When Na2AgAsS4 [Pmn21] is calculated with LDA (remark: doubtful: it includes the strain energy of another functional's geometry), the enthalpy of mixing ΔH_mix from the Pmn21 end members Ag3AsS4 and Na3AsS4 is 2.720 meV/atom.